Simulation summary

scalar-relativistic r2SCAN run on tellurium–iridium neutral-atom pair in isolation, lowest electronic state found, relative to the separate atoms (remark: not checked against measurements; lacks spin-orbit coupling, which matters here) finished: E_int at R = 1.2 Å = 131.7 eV, E_int at R = 1.3 Å = 84.12 eV, E_int at R = 1.4 Å = 53.07 eV, E_int at R = 1.5 Å = 32.36 eV, E_int at R = 1.6 Å = 18.89 eV, E_int at R = 1.8 Å = 4.556 eV
scalar-relativistic r2SCAN run on aluminum–chromium neutral-atom pair in isolation, lowest electronic state found, relative to the separate atoms (remark: not checked against measurements) finished: E_int at R = 0.45 Å = 893.5 eV, E_int at R = 0.5 Å = 659.6 eV, E_int at R = 0.6 Å = 388.5 eV, E_int at R = 0.7 Å = 247.8 eV, E_int at R = 0.8 Å = 162.2 eV, E_int at R = 0.9 Å = 103.9 eV
scalar-relativistic MP2 run on an isolated pair of neutral He and Bi atoms, lowest electronic state found, relative to the separate atoms (remark: not checked against measurements) finished: E_int at R = 0.1 Å = 10043.8 eV, E_int at R = 0.125 Å = 6829.1 eV, E_int at R = 0.15 Å = 4851.9 eV, E_int at R = 0.2 Å = 2708.1 eV, E_int at R = 0.25 Å = 1685.5 eV, E_int at R = 0.3 Å = 1124.7 eV
scalar-relativistic PBE0 run on chlorine–barium neutral-atom pair in isolation, lowest electronic state found, relative to the separate atoms (remark: not checked against measurements) finished: E_int at R = 0.25 Å = 9742.4 eV, E_int at R = 0.3 Å = 6407.3 eV, E_int at R = 0.35 Å = 4314.6 eV, E_int at R = 0.4 Å = 3027.4 eV, E_int at R = 0.45 Å = 2203.8 eV, E_int at R = 0.5 Å = 1652.0 eV
scalar-relativistic Hartree-Fock run on molybdenum–ruthenium neutral-atom pair in isolation, lowest electronic state found, relative to the separate atoms (remark: not checked against measurements) finished: E_int at R = 0.7 Å = 902.6 eV, E_int at R = 0.8 Å = 531.8 eV, E_int at R = 0.9 Å = 311.0 eV, E_int at R = 1 Å = 184.6 eV, E_int at R = 1.1 Å = 111.6 eV, E_int at R = 1.2 Å = 67.91 eV
scalar-relativistic PBE0 run on carbon–antimony neutral-atom pair in isolation, lowest electronic state found, relative to the separate atoms (remark: not checked against measurements) finished: E_int at R = 1.1 Å = 34.28 eV, E_int at R = 1.2 Å = 20.22 eV, E_int at R = 1.3 Å = 10.77 eV, E_int at R = 1.4 Å = 4.598 eV, E_int at R = 1.5 Å = 0.731 eV, E_int at R = 1.6 Å = -1.549 eV
scalar-relativistic ωB97M-V run on arsenic–tin neutral-atom pair in isolation, lowest electronic state found, relative to the separate atoms (remark: not checked against measurements) finished: E_int at R = 0.3 Å = 9941.5 eV, E_int at R = 0.35 Å = 6710.5 eV, E_int at R = 0.4 Å = 4748.6 eV, E_int at R = 0.45 Å = 3351.7 eV, E_int at R = 0.5 Å = 2399.8 eV, E_int at R = 0.6 Å = 1336.9 eV
scalar-relativistic LDA run on sulfur–zinc neutral-atom pair in isolation, lowest electronic state found, relative to the separate atoms (remark: not checked against measurements) finished: E_int at R = 0.5 Å = 925.9 eV, E_int at R = 0.6 Å = 516.1 eV, E_int at R = 0.7 Å = 284.8 eV, E_int at R = 0.8 Å = 163.8 eV, E_int at R = 0.9 Å = 98.67 eV, E_int at R = 1 Å = 61.49 eV
scalar-relativistic r2SCAN run on an isolated pair of neutral Li and Ba atoms, lowest electronic state found, relative to the separate atoms (remark: not checked against measurements) finished: E_int at R = 0.35 Å = 967.9 eV, E_int at R = 0.4 Å = 704.4 eV, E_int at R = 0.45 Å = 528.5 eV, E_int at R = 0.5 Å = 404.1 eV, E_int at R = 0.6 Å = 243.1 eV, E_int at R = 0.7 Å = 151.2 eV
scalar-relativistic Hartree-Fock run on magnesium–tin neutral-atom pair in isolation, lowest electronic state found, relative to the separate atoms (remark: not checked against measurements) finished: E_int at R = 1.1 Å = 69.49 eV, E_int at R = 1.2 Å = 46.66 eV, E_int at R = 1.3 Å = 32.35 eV, E_int at R = 1.4 Å = 23.03 eV, E_int at R = 1.5 Å = 16.58 eV, E_int at R = 1.6 Å = 11.99 eV
scalar-relativistic Hartree-Fock run on beryllium–ruthenium neutral-atom pair in isolation, lowest electronic state found, relative to the separate atoms (remark: not checked against measurements) finished: E_int at R = 0.125 Å = 8161.7 eV, E_int at R = 0.15 Å = 5903.2 eV, E_int at R = 0.2 Å = 3465.7 eV, E_int at R = 0.25 Å = 2250.8 eV, E_int at R = 0.3 Å = 1515.9 eV, E_int at R = 0.35 Å = 1039.5 eV
scalar-relativistic Hartree-Fock run on an isolated pair of neutral H and F atoms, lowest electronic state found, relative to the separate atoms (remark: not checked against measurements) finished: E_int at R = 0.6 Å = 3.029 eV, E_int at R = 0.7 Å = -1.864 eV, E_int at R = 0.8 Å = -3.763 eV
scalar-relativistic CCSD(T) run on phosphorus–strontium neutral-atom pair in isolation, lowest electronic state found, relative to the separate atoms (remark: not checked against measurements) finished: E_int at R = 1.1 Å = 81.41 eV, E_int at R = 1.2 Å = 53.90 eV, E_int at R = 1.3 Å = 35.83 eV, E_int at R = 1.4 Å = 24.07 eV, E_int at R = 1.5 Å = 16.39 eV, E_int at R = 1.6 Å = 11.31 eV
scalar-relativistic LDA run on carbon–calcium neutral-atom pair in isolation, lowest electronic state found, relative to the separate atoms (remark: not checked against measurements) finished: E_int at R = 1.4 Å = 1.206 eV, E_int at R = 1.5 Å = -0.062 eV, E_int at R = 1.6 Å = -0.864 eV, E_int at R = 1.8 Å = -2.060 eV, E_int at R = 2 Å = -2.721 eV
scalar-relativistic CCSD(T) run on selenium–tungsten neutral-atom pair in isolation, lowest electronic state found, relative to the separate atoms (remark: not checked against measurements; lacks spin-orbit coupling, which matters here; less sure, as one determinant describes the pair poorly) finished: E_int at R = 2 Å = -3.345 eV, E_int at R = 2.2 Å = -3.962 eV
scalar-relativistic CCSD(T) run on phosphorus–argon neutral-atom pair in isolation, lowest electronic state found, relative to the separate atoms (remark: not checked against measurements) finished: E_int at R = 0.15 Å = 9684.6 eV, E_int at R = 0.2 Å = 5572.7 eV, E_int at R = 0.25 Å = 3513.5 eV, E_int at R = 0.3 Å = 2401.6 eV, E_int at R = 0.35 Å = 1743.7 eV, E_int at R = 0.4 Å = 1244.8 eV